Relaxed structures from a DFT study of these cases:
- rock-salt CaO with 1 Be for Ca in 16 formula units; stress-free
- wurtzite CaO with 1 Be for Ca in 16 formula units; stress-free
- wurtzite BeO; stress-free

They can include metastable forms, forms that only their symmetry keeps from distorting, and reference structures, such as a clean host or a free molecule. Many lattices were held, and may come from another functional. Learned potentials proposed many of the starting structures, and made any amorphous part.

A crystal, started in the rock salt structure (BeCa15O16), relaxed in PBEsol with the lattice free:
{"group": "R3m", "cell": {"a": 13.359, "c": 8.314}, "sites": [["Be", "3a", 0, 0, 0.1321], ["Ca", "9b", 0.086, 0.172, 0.9088], ["Ca", "9b", 0.1632, 0.0816, 0.5769], ["Ca", "9b", 0.1684, 0.3369, 0.5864], ["Ca", "18c", 0.0037, 0.2471, 0.2566], ["O", "3a", 0, 0, 0.7486], ["O", "9b", 0.0903, 0.1806, 0.434], ["O", "9b", 0.138, 0.069, 0.094], ["O", "9b", 0.1672, 0.3345, 0.0823], ["O", "18c", 0.0021, 0.2534, 0.7551]]}

A crystal, started in the rock salt structure (BeCa15O16), relaxed in r2SCAN+rVV10 with the lattice free:
{"group": "R3m", "cell": {"a": 13.387, "c": 8.338}, "sites": [["Be", "3a", 0, 0, 0.1318], ["Ca", "9b", 0.086, 0.1721, 0.9087], ["Ca", "9b", 0.1633, 0.0816, 0.577], ["Ca", "9b", 0.1686, 0.3371, 0.5866], ["Ca", "18c", 0.0037, 0.2468, 0.2565], ["O", "3a", 0, 0, 0.7492], ["O", "9b", 0.0901, 0.1803, 0.4339], ["O", "9b", 0.1375, 0.0687, 0.0944], ["O", "9b", 0.1671, 0.3343, 0.0822], ["O", "18c", 0.0021, 0.2534, 0.7549]]}

A crystal, started in the rock salt structure (BeCa15O16), relaxed in LDA with the lattice free:
{"group": "R3m", "cell": {"a": 13.193, "c": 8.21}, "sites": [["Be", "3a", 0, 0, 0.134], ["Ca", "9b", 0.0859, 0.1718, 0.9089], ["Ca", "9b", 0.1634, 0.0817, 0.5772], ["Ca", "9b", 0.1687, 0.3374, 0.5867], ["Ca", "18c", 0.0036, 0.247, 0.2561], ["O", "3a", 0, 0, 0.7493], ["O", "9b", 0.0902, 0.1804, 0.4339], ["O", "9b", 0.1384, 0.0692, 0.0943], ["O", "9b", 0.1671, 0.3343, 0.0821], ["O", "18c", 0.0019, 0.2533, 0.7547]]}

A crystal, started in the wurtzite structure (1 Be, 15 Ca and 16 O atoms), relaxed in PBEsol with the lattice free:
32
Lattice="7.9143 0.1591 -0.0456 0.1099 6.7186 4.7056 -0.1659 -6.7554 4.7575" pbc="T T T"
Ca 1.917 1.184 2.22
Ca 3.873 -2.111 2.282
Ca 7.791 -2.029 2.269
O 5.794 -0.911 2.268
Ca 5.753 1.357 2.266
O 7.787 2.433 2.283
O 1.887 -1.12 2.358
O 3.799 2.276 2.567
Be 4.324 -4.088 4.12
O 5.434 -5.146 4.609
O 4.052 -2.574 4.607
Ca 5.812 -1.024 4.646
Ca 7.837 2.367 4.643
O 7.855 4.675 4.631
Ca 5.86 5.811 4.613
O 1.459 -5.734 4.721
Ca 7.606 -4.279 4.673
O 7.798 -2.019 4.657
Ca 1.878 -1.146 4.703
O 5.843 1.235 4.694
Ca 3.829 2.282 4.746
O 4.009 4.553 4.688
Ca 1.963 5.576 4.652
O 1.899 1.102 4.79
Ca 3.842 -2.336 7.011
Ca 7.773 -2.077 7.042
O 1.897 -1.173 7.037
O 5.757 -1.016 7.027
Ca 5.899 1.23 6.983
O 7.821 2.419 7.016
Ca 1.931 1.155 7.207
O 3.952 2.358 7.283

A crystal, started in the wurtzite structure (1 Be, 15 Ca and 16 O atoms), loosely relaxed in r2SCAN+rVV10 with the lattice free:
32
Lattice="7.9313 0.1716 -0.0472 0.1196 6.7345 4.7196 -0.1774 -6.7723 4.7729" pbc="T T T"
Ca 1.922 1.187 2.233
Ca 3.882 -2.11 2.285
Ca 7.805 -2.022 2.275
O 5.803 -0.903 2.275
Ca 5.765 1.371 2.271
O 7.802 2.45 2.288
O 1.889 -1.124 2.365
O 3.804 2.287 2.573
Be 4.323 -4.094 4.132
O 5.428 -5.147 4.622
O 4.054 -2.585 4.62
O 7.879 4.703 4.643
Ca 5.877 5.844 4.626
O 1.464 -5.739 4.738
Ca 7.614 -4.278 4.688
O 7.81 -2.014 4.671
Ca 1.887 -1.158 4.717
Ca 5.817 -1.017 4.659
O 5.857 1.248 4.706
Ca 7.854 2.386 4.655
O 4.027 4.57 4.699
Ca 1.976 5.593 4.667
O 1.908 1.103 4.802
Ca 3.838 2.294 4.764
Ca 3.849 -2.338 7.033
O 5.763 -1.008 7.045
Ca 5.914 1.241 7.002
O 7.838 2.436 7.036
Ca 7.787 -2.069 7.062
O 1.898 -1.174 7.059
Ca 1.94 1.16 7.228
O 3.962 2.37 7.309

A crystal, started in the wurtzite structure (1 Be, 15 Ca and 16 O atoms), loosely relaxed in LDA with the lattice free:
32
Lattice="7.8197 0.1645 -0.0438 0.1156 6.6352 4.6466 -0.1694 -6.671 4.697" pbc="T T T"
Ca 7.697 -1.996 2.242
O 5.724 -0.896 2.243
Ca 1.896 1.17 2.202
Ca 5.689 1.345 2.239
Ca 3.828 -2.081 2.251
O 1.863 -1.105 2.324
O 7.696 2.411 2.255
O 3.756 2.252 2.534
Be 4.253 -4.041 4.077
O 5.363 -5.084 4.555
Ca 7.511 -4.22 4.616
O 3.989 -2.535 4.552
O 7.704 -1.987 4.599
Ca 1.867 -1.143 4.642
Ca 5.736 -1.007 4.589
O 5.776 1.227 4.631
Ca 7.745 2.347 4.584
O 3.969 4.502 4.625
O 7.765 4.629 4.574
Ca 1.946 5.509 4.595
Ca 5.796 5.756 4.557
O 1.451 -5.651 4.662
O 1.879 1.085 4.721
Ca 3.785 2.258 4.694
Ca 3.798 -2.298 6.926
O 5.688 -0.997 6.936
Ca 5.832 1.221 6.896
O 7.732 2.395 6.928
Ca 7.682 -2.04 6.952
O 1.873 -1.152 6.95
Ca 1.912 1.143 7.109
O 3.903 2.33 7.189
